Calculations on Cl<sub>2</sub>NbSe<sub>2</sub> (P-1, No. 2) with evGW0 from r2SCAN yield a minimum vertical QP gap in eigenvalue-only self-consistent GW with fixed W (evGW0) of 2.39 eV.
With G₀W₀@r2SCAN, before the exciton, we obtain for Ca<sub>3</sub>O<sub>7</sub>Ti<sub>2</sub> (Cmc2<sub>1</sub>, No. 36) a calculated G0W0 band gap without excitonic effects of 4.46 eV.
With the RPA on parting layers (on PBEsol's orbitals, with r2SCAN+rVV10's spacing and relaxation), we obtain for Cl<sub>2</sub>Mg<sub>2</sub>S (P-3m1, No. 164) an ACFDT-RPA exfoliation energy E<sub>exf</sub> of 8.4 meV/Å².
With r2SCAN meta-GGA, we obtain for the (20-3) surface of Cu<sub>4</sub>In<sub>3</sub>Na<sub>2</sub> (C2/m, No. 12) (remark: perhaps lowered by a distortion) an E<sub>surf</sub> of 0.30 J m-2.
With HSE06 hybrid DFT, we obtain for Ca2TiO4 (I4/mmm) a calculated E<sub>g</sub> (direct) of 3.76 eV.
Calculations on GdK<sub>2</sub>O<sub>8</sub>RbV<sub>2</sub> (P-3m1, No. 164) with r2SCAN+U (remark: the magnetic order is undecided) yield a total magnetic moment per atom of 0.50 Bohr magnetons per atom.
Calculations on a neutral V<sub>Bi</sub> center in BiLuTe<sub>3</sub> (R3m, No. 160) (bismuth chemical potential at its upper limit) with r2SCAN+rVV10 yield an energy of formation of 1.96 eV.
With r2SCAN meta-GGA, we obtain for the (111) surface of Sc5Sn4 (Pnma) an E<sub>surf</sub> of 1.13 J m-2.
Calculations on the (001) surface of Hf2MoIn (P4/mmm) with r2SCAN meta-GGA yield an adsorption energy E<sub>ads</sub> of H at the r2SCAN level of -0.89 eV, an adsorption energy E<sub>ads</sub> of N at the r2SCAN level of -2.99 eV and an E<sub>ads</sub>(H) − E<sub>ads</sub>(N) (r2SCAN) of 2.10 eV.
With r2SCAN+rVV10, we obtain for O<sub>8</sub>SiSn<sub>6</sub> (F-43m, No. 216) a calculated band-gap energy of 1.58 eV.
Calculations on magnesium niobate (P4<sub>2</sub>/mnm, No. 136) with HSE06 hybrid DFT yield a total magnetic moment per atom of 0.00 Bohr magnetons per atom.
With r2SCAN meta-GGA, we obtain for the (010) surface of C<sub>2</sub>InNb<sub>5</sub> (Immm, No. 71) a work function φ of 3.55 eV.
Calculations on NaCdGeAs2 (P-1) with r2SCAN meta-GGA yield a calculated band-gap energy of 0.90 eV.
Calculations on S<sub>3</sub>SbSc (P2<sub>1</sub>/m, No. 11) with HSE06 hybrid DFT yield a volume per atom of 25.2 Å3/atom.
With r2SCAN+rVV10, we obtain for the (001) surface of HoKTe<sub>4</sub> (P4/nbm, No. 125) (atoms: as cut) (remark: 4f levels left out) an ionization potential (semilocal DFT) of 0.90 eV and an EA (semi-local DFT) of 0.60 eV.
Calculations on the (0001) surface of LiPPr (P6<sub>3</sub>/mmc, No. 194) with r2SCAN meta-GGA (remark: on the Pr side of (0001), C next to Pr, H to Li and Pr) yield a final-state energy for CH<sub>4</sub> dissociation onto adjacent sites (r2SCAN) of -1.29 eV.